Computed values

## BAs (F-43m) with Ge on 6.25% of the B sites (2.3×10²¹ cm⁻³), periodic array of neutral dopants, at the undoped r2SCAN lattice, no spin-orbit coupling
LAK on r²SCAN geometries results
remark: not checked against measurements
band velocity relative to the undoped band's (corrected for the array's band folding, at the Fermi surface): 1
spectral weight kept by the unfolded band (at the Fermi surface): 88 %
share of the band on Ge (at the Fermi surface): 9.5 %
share of the band on the replaced atom before doping (at the Fermi surface): 2.7 %